| Compound | Space group | Case | Functional | Remark | Result |
|---|---|---|---|---|---|
| ordered Cd0.5Hg0.5Se (11-20) surface | P3m1 | 4.3 Å thick film | PBEsol | - | valence band maximum below the vacuum level 5.67 eV |
| ordered InTe0.5Se0.5 | Cm | two-dimensional (2D) nanosheet, thickness 1 layer | LDA | doubtful | directional harmonic mean hole mass ⟨1/mh*⟩⁻¹ 4.593 mₑ |
| ordered AgBr0.5Cl0.5 | P4/mmm | - | PBE | - | volume 23.5 Å³ per atom |
| Cu2Sb-type MnAlGe (001) surface | - | 5.8 Å thick film | PBE | - | magnetic moment per atom 0.77 μB/atom |